Calculated properties

Q: What does DD-r2SCAN give for the Hf-O pair (Hf_Si–Oᵢ) in low quartz (SiO₂) (lowest formation energy configuration for each q) (remark: not checked against measurements)?
A: The transition level above valence band (0/-1) is 5.15 eV, the pressure coefficient of the transition level's height above the valence band (0/-1) is 10 meV/GPa and the pressure coefficient of the transition level's depth below the conduction band (0/-1) is 119 meV/GPa.

Task: estimate the HSE06 on r2SCAN geometries result for an extra Sn atom in organosilicate glass (SiCOH) with one methyl group to three Si (mean over cells' lowest sites) (remark: not checked against measurements; the glass is a bond-switching model).
Answer: transition level above valence band (+2/+1) 2.77 eV and transition level above valence band (+1/0) 3.65 eV

Task: estimate the DFT (r2SCAN) result for Fe on Ga's site next to interstitial H in β-Ga2O3 in C2/m (in its lowest form at each charge) (remark: the pair may not be bound; not checked against measurements).
Answer: transition level above valence band (+2/+1) 0.16 eV, pressure coefficient of the transition level's height above the valence band (+2/+1) 13 meV/GPa and pressure coefficient of the transition level's depth below the conduction band (+2/+1) 32 meV/GPa

Task: estimate the r2SCAN with HSE06 band edges + a polaron self-interaction correction result for substitutional K on the Al site (K_Al) in Al₂MgO₄ spinel in Fd3̄m, no. 227 (remark: the host's gap may be too narrow).
Answer: transition level above valence band (-1/-2) 2.78 eV and transition level below conduction band (-1/-2) 4.40 eV

Q: What does hybrid DFT (HSE06) give for the Ga-Se pair (Ga_Si–Se_Si) in diamond cubic Si in Fd3̄m, no. 227 (spin state with total moment 0 μB for defect charge +1 and 1 μB for defect charge 0)?
A: The transition level above valence band (+1/0) is 0.96 eV and the transition level below conduction band (+1/0) is 0.18 eV.

Task: estimate the hybrid DFT (HSE06) result for substitutional Na on the Ga site (Na_Ga) in zincblende GaAs (spin state with total moment 0 μB for defect charge 0 and 1 μB for defect charge -1) (remark: the spin is unsure; may be a broken-symmetry spin state).
Answer: transition level above valence band (0/-1) 0.20 eV and transition level below conduction band (0/-1) 1.15 eV

Q: What does DD-r2SCAN give for a Mg monovacancy (V_Mg) in periclase (MgO) (spin state with total moment 1 μB for defect charge -1 and 0 μB for defect charge -2)?
A: The transition level above valence band (-1/-2) is 2.18 eV and the transition level below conduction band (-1/-2) is 6.45 eV.

Task: estimate the DFT (r2SCAN) result for the Sr-Y pair (Sr_Hf–Y_Hf) in ordered Hf₀.₅Zr₀.₅O₂ in Pc, no. 7 (atomically ordered alloy, global-minimum geometry for each charge state q) (remark: the pair may not be bound; its two charges lie on unlike sites or axes; not checked against measurements).
Answer: transition level above valence band (-1/-3) 0.64 eV, pressure coefficient of the transition level's height above the valence band (-1/-3) 11 meV/GPa and pressure coefficient of the transition level's depth below the conduction band (-1/-3) 2 meV/GPa

Task: estimate the r2SCAN with HSE06 band edges result for substitutional Nb on the Al site (Nb_Al) in cubic ordered Ga₀.₇₅Al₀.₂₅P in P4̄3m, no. 215 (ordered phase of the alloy) (remark: less sure for a partly filled d or f shell; a charge may not be stable).
Answer: transition level above valence band (+2/+1) 0.24 eV, transition level below conduction band (+2/+1) 2.05 eV, transition level above valence band (0/-1) 2.21 eV and transition level below conduction band (0/-1) 0.08 eV

Task: estimate the HISS result for the As-vacancy pair (As_Si–V_Si) in 4H-SiC (Si h site and Si k site, spin polarization 2 μB at q=+1, 3 μB at q=0, metastable atomic arrangement at q=+1) (remark: the same atoms are lower as another defect; may be a broken-symmetry spin state; the spin is unsure; this method missed its lab check).
Answer: transition level above valence band (+1/0) 1.18 eV and transition level below conduction band (+1/0) 2.50 eV

Task: estimate the DD-RSH-CAM result for substitutional Y on the Hf site (Y_Hf) in baddeleyite-type HfO₂ (remark: this method missed its lab check).
Answer: transition level above valence band (+1/-1) 1.55 eV and transition level below conduction band (+1/-1) 5.30 eV

Task: estimate the DD-RSH-CAM result for Ce on Be's site in wurtzite BeO in P63mc (remark: less sure for a partly filled d or f shell; the host's gap may be too wide; not checked against measurements).
Answer: transition level above valence band (+2/+1) 4.22 eV, transition level below conduction band (+2/+1) 7.45 eV, transition level above valence band (+1/0) 9.00 eV, transition level below conduction band (+1/0) 2.66 eV, transition level above valence band (-2/-3) 10.35 eV and transition level below conduction band (-2/-3) 1.31 eV

Task: estimate the hybrid DFT (HSE06) result for Li in an interstitial position (Liᵢ) in hexagonal MoTe₂ (remark: a lower state may be missing; a less sure level; this method missed its lab check).
Answer: transition level above valence band (+1/0) 0.98 eV and transition level below conduction band (+1/0) 0.23 eV

Q: What does dielectric-dependent range-separated hybrid r2SCAN give for Se on S's site in free-standing monolayer SnS (puckered) (remark: the defect holds the carrier little better than the perfect sheet does; one charge is never the lowest in HSE06 (negative U); an unsure charge correction; such values missed their lab check)?
A: The transition level above valence band (+2/+1) is 0.34 eV, the transition level below conduction band (+2/+1) is 2.75 eV and the transition level relative to the vacuum level (+2/+1) is -5.33 eV.

Task: estimate the hybrid DFT (HSE06) result for the Zn-vacancy pair (Zn_Ga–V_Ga) in hexagonal GaN (total magnetization (μB): 2 for q = -2, 1 for q = -3, metastable minimum for q = -3) (remark: the pair isn't bound at some charges).
Answer: transition level above valence band (-2/-3) 2.22 eV and transition level below conduction band (-2/-3) 0.99 eV

Q: What does DD-RSH-CAM give for interstitial Ar in rhombohedral YOF in R-3m (remark: a lower state may be missing; the carriers may be the host's own; a charge may not be stable; the host's gap may be too wide; this method missed its lab check)?
A: The transition level above valence band (+1/0) is 2.05 eV, the transition level below conduction band (+1/0) is 6.47 eV, the transition level above valence band (0/-2) is 7.76 eV and the transition level below conduction band (0/-2) is 0.77 eV.